With DFT-r2SCAN, we obtain for BeZn2S2Se [I-4m2] a V/N of 18.7 A^3/atom. Calculations on BaSr2Cu6Al3 [C2/m] with DFT-r2SCAN yield an average nearest-neighbor distance around Ba (CN = 14) of 3.498 Å and an average nearest-neighbor distance around Sr (CN = 14) of 3.485 Å.